r2SCAN run on Cu₂MgGeTe₄ (I4̄2m), substitutional lead on the copper site, site fraction 1/10 finished: lattice parameter a = 6.228 angstrom, cell length c = 12.19 angstrom, average nearest-neighbor distance at the 4-coordinate dopant site = 3.094 angstrom, relative change in volume per atom = 3.907 %
PBEsol run on InBNP (Cm) finished: electronic density of states near the Fermi level (within about 0.2 eV) = 0.253 states/eV per atom